Calculations on wurtz-stannite Li2CdGeO4 with r2SCAN meta-GGA yield an onset of strong absorption (10 per μm) of 4.200 eV, a reflectance at 589 nm of 9.167 %, a refractive index at 589 nm of 1.869, an extinction coefficient at 589 nm of 0.000, a refractive index at 193 nm of 1.640 and an extinction coefficient at 193 nm of 0.563.